Pb4Ba3Ge2(01-13) surface in P-3m1, no. 164 / r2SCAN / electron work function: 3.46 eV
SnCa3O4 in Pmc2_1, no. 26 / r2SCAN / volumetric mass density: 4.14 g cm⁻³ / decomposition energy (negative if stable): 72 meV per atom / atomisation energy per atom: 5.34 eV per atom / DOS(E_F): 0.02 per eV per atom